Calculated properties

| crystal | case | method | remark | Be 1s binding energy minus that of beryllium substituting for aluminum in charge state -1 [eV] |
|---|---|---|---|---|
| w-aluminium nitride | B(Al)–Be(Al), charge -1, atom: Be with 4 N at 1.79 to 1.98 Å, part of the defect | HSE06 ΔSCF on r2SCAN geometries | such values missed their lab check, which had only other elements | 0.17 |